| crystal | space group | system | method | remark | result |
|---|---|---|---|---|---|
| O$_2$* → 2 O* on CO-precovered Ru(0001) (5.9 CO/nm²) | - | 1.02 nm² cell | harmonic transition-state theory on rev-vdW-DF2 | this method missed its lab check on clean surfaces' barriers; no saddle, as the path falls straight to the products | log10 of the backward rate constant in site⁻¹ s⁻¹ at 300 °C and unit coverages -18.5 |
| H diffusion along the Σ3 (111)[1-10] symmetric tilt grain boundary in fcc Ir | - | - | r2SCAN meta-GGA | this method missed its lab check | activation enthalpy of diffusion in the [1$\bar{1}$0] direction, including any defect formation enthalpy 0.29 eV; activation enthalpy of diffusion in the [11$\bar{2}$] direction, including any defect formation enthalpy 0.29 eV; activation energy difference relative to bulk diffusion, along the easiest direction -0.01 eV; activation energy of the triple product sδD_gb minus that of bulk diffusion (easiest direction) -0.02 eV |
| interstitial Ir in amorphous MgAl$_2$O$_4$ | - | charge +3, Fermi level at mid-gap, mean over cells' lowest sites | HSE06 on r2SCAN geometries | not checked against measurements; a learned potential made the glass | solution energy relative to an isolated Ir atom -1.49 eV |
| InAl3P4 | P-43m | Na on In's site, an ordered alloy | r2SCAN meta-GGA | the spin is unsure | unpaired electron count at charge +1 3; unpaired electron count at charge 0 2; unpaired electron count at charge -1 1; unpaired electron count at charge -2 0.0; m$_{loc}$(Na), q = +1, PAW-sphere projection 0.02 μB; m$_{loc}$(Na), q = 0, PAW-sphere projection 0.02 μB |
| H-covered InP(001)-2×2 | - | neutral Se atom on P's site, one H on each dimer, 1.39 nm² cell | rev-vdW-DF2//r2SCAN+rVV10 | r2SCAN+rVV10 missed its lab check | layer-9-to-layer-3 segregation energy, counting atomic layers (negative means favourable) -0.24 eV; segregation energy from the ninth to the fifth atomic layer (negative if favourable) -0.14 eV; seventh-layer segregation energy relative to the ninth atomic layer (negative if favorable) -0.08 eV |
| single Zn adatom on θ-TaN(0001) carrying a complete NH layer on the next N sites | - | - | rev-vdW-DF2 | an idealized termination | shortest distance to an H atom at the transition state of the lowest-barrier hop 2.74 Å; perpendicular height at the transition state for the most favourable hop, referenced to the clean surface's highest atom 2.29 Å; q$_{Bader}$(TS), lowest-barrier hop 0.02 e; Hirshfeld spin moment (absolute value) of the diffusing adatom at the top of the lowest hopping barrier 0.00 μB |
| 2H-tungsten disulfide | - | point defect $\mathrm{V_{S}}$, net spin 0 μB at charge 0 and 1 μB at charge -1 | HISS | such barriers missed their lab check, and real ones can be far lower | Marcus barrier for conduction-band electron capture by the 0 charge state 0.58 eV; Marcus barrier for valence-band hole capture by the -1 charge state 1.94 eV |
| niobium monocarbide (NbC) | #225 | vacancy-mediated migration of Os, on C's site, paired with a vacancy of C | r2SCAN meta-GGA | - | Bader charge on Os at the saddle point -1.06 e; μ(Os) at the transition state 0 μB; transition-state relaxation volume 19.2 Å³; shortest Os-C interatomic distance at the saddle point 2.02 Å; shortest Os-Nb interatomic distance at the saddle point 2.42 Å |